DFT results

We ran r²SCAN on Mn impurity at the Σ9 (221)[1-10] symmetric tilt grain boundary in body-centered cubic Mo (areal solute density 1/0.89 nm⁻²) (remark: not checked against measurements) and found that its free-surface segregation energy, ΔE_seg^FS, relative to substitutional solute in bulk Mo, for the lowest-energy site on either fracture surface (negative = segregation favored) is -1.11 eV.